When GeSi11 (space group C2) (+1.5% shear deformation between [100] and [010]) is calculated with LDA (remark: doubtful), the mean electron mass is 0.37 electron masses. We ran PBEsol on PbLi2GeS4 (space group I-4) (under biaxial strain of -3% in the (001) plane) and found that its mean electron mass is 0.82 electron masses. When CO2 (space group C2/c) is calculated with GLLB-SC, the mean electron mass is 1.14 electron masses. We ran r²SCAN on Al2YLaO6 (space group I-42m) and found that its mean electron mass is 0.62 electron masses.